DFT results

Q: What does MACE-MPA-0 (machine-learned potential) give for NpSi2 in C2/c (+4.5% (001) biaxial strain)?
A: The E_strain is 34.54 meV per atom and the average in-plane normal stress (+ tensile, − compressive) is 6.262 GPa.

Q: What does optB86b-vdW give for FePd2Ti in I4/mmm?
A: The density of states within about 0.2 eV of the Fermi energy is 0.719 states/eV per atom, the mean Fermi velocity ⟨vF⟩ is 3.519 10⁵ m/s, the electron spin polarization in an energy window around EF is -46.21 % and the largest on-site spin moment is 2.537 μB.

Q: What does HSE06 give for Cl2SSb2SeZn in Cm?
A: The theoretical electronic band gap is 1.8 eV.

Task: estimate the PET-OMat-S (machine-learned potential) result for Cu3Ga4PdY2 in P-4m2.
Answer: C44 47.82 GPa, Voigt-Reuss-Hill Poisson ratio ν_VRH 0.339, longitudinal wave velocity of the polycrystalline aggregate 4.396 km/s, transverse elastic wave velocity in the polycrystal 2.167 km/s and ΘD (elastic) 279.1 K

Task: estimate the mBEEF result for AsBa4ITe2 in I4/mmm.
Answer: atomic volume 44 Å3/atom

Task: estimate the PBEsol result for CaLaZn in I4mm.
Answer: density of states within about 0.2 eV of the Fermi energy 0.815 states/eV per atom and mean Fermi velocity ⟨vF⟩ 2.911 10⁵ m/s

Q: What does PBEsol give for Be3MgSeTe3 in Amm2?
A: The theoretical minimum direct band gap is 1.346 eV.

Task: estimate the HSE06 result for Ni3Si2Ti in C2/m.
Answer: atomic volume 12 Å3/atom

Q: What does PBEsol+SOC give for AlNY3 in Pm-3m?
A: The theoretical electronic band gap is 0.0 eV.

Task: estimate the PBEsol result for NaCd2InS4 in I-42m.
Answer: harmonic mean of the directional hole effective masses 0.442 m₀, shear modulus (VRH average) 13.03 GPa, Hill Young's modulus EH 35.89 GPa, C11 62.24 GPa and C12 43.59 GPa

Q: What does HSE06 give for ClI5K2Na4 in C2/m (keeping the Na4Ag2I5Cl lattice)?
A: The electron band mass is 0.31 m₀.

Q: What does HISS give for GeMnNi in P63/mmc?
A: The theoretical electronic band gap is 0.0 eV.